r2SCAN+U run on FeSiO4 [Cmcm] finished: cell volume per atom = 10.5 Å³/atom
r²SCAN run on strontium magnesium nitride (SrMg2N2) [P-3m1, No. 164], no spin finished: cell volume per atom = 14.3 Å³/atom